Ca2Pt2Cd [Immm], (110) top surface, current in that plane and perpendicular to [1-11], single crystal with fully diffuse surfaces
functional: r²SCAN + a Boltzmann size-effect model
remark: not checked against measurements; its bulk resistivity comes from a calculation that missed its lab check
square-wire resistivity at 295 K (5 nm wide): 51.0 μΩ cm
square-wire resistivity at 295 K (10 nm wide): 30.9 μΩ cm
square-wire resistivity at 295 K (20 nm wide): 20.9 μΩ cm

Ni3Sn4 [C2/m], (111) top surface, current in that plane and perpendicular to [1-10], single crystal with fully diffuse surfaces
functional: r²SCAN + a Boltzmann size-effect model
remark: not checked against measurements; its bulk resistivity comes from a calculation that missed its lab check
square-wire resistivity at 295 K (5 nm wide): 41.9 μΩ cm
square-wire resistivity at 295 K (10 nm wide): 26.6 μΩ cm
square-wire resistivity at 295 K (20 nm wide): 19.0 μΩ cm